{"formula": "anatase (titania)", "case": "defect pair of aluminum on the titanium site and a hydrogen interstitial defect, charge +1, spin 1/2, about Cs symmetry, nucleus: O with 1 Al at 1.92 Å and 2 Ti at 1.92 to 1.97 Å, 2.63 Å from the atom with the most spin, mean of 2 alike", "xc": "r²SCAN on HSE06 geometries", "remark": "a lower, rearranged state exists; in a test radical the isotropic part was over 25% off the all-electron value", "¹⁷O Fermi contact term [MHz]": -12.9, "anisotropic ¹⁷O hyperfine coupling constant b (A∥ = a + 2b) [MHz]": -8.53}